Computed values

Within r²SCAN, Ga₃PAs₂ (#44) is found to have a static permittivity of 12.7. CuAlSeS (#6) was studied in PBEsol, where its static permittivity equals 6.8. BaSr3H6Br2 (Cm) was studied in PBEsol, where its static permittivity equals 11.3. Within r²SCAN, Ba₃Ti₂O₇ (#42) (under 5 GPa pressure) is found to have a static permittivity of 122.8. Within r²SCAN, ordered Sr₀.₅Ca₀.₅SnTe₀.₅S₁.₅ (#6) (remark: doubtful) is found to have a static permittivity of 22.6. Within PBEsol, CdSb₂PbO₆ (#146) is found to have a static permittivity of 14.4. ordered BaSn₀.₂₅Ge₀.₇₅O₃ (#1) was studied in r²SCAN, where its static permittivity equals 12.6. LuScV₂O₈ (#119) was studied in r2SCAN+D3(BJ)-ATM, where its static permittivity equals 15.1.